Computed values

GaO4ScZn [No. 160]; PBEsol; lattice constant a: 3.273 Å; lattice constant c: 25.51 Å
GaPb2Sn2 [No. 13]; PBEsol; formation energy: 0.03 eV per atom
MoSe4W [No. 12], neutral Se self-interstitial (Se_i), 24-atom cell, from the pure elements; PET-OMAD-S (machine-learned potential) (remark: doubtful: it includes the strain energy of another functional's geometry); formation energy: 2.52 eV
HfZrO4 [P21/m], (010) surface, 7.2 Å film; SevenNet-l3i5+D3(BJ) (machine-learned potential); surface energy: 1.31 J/m²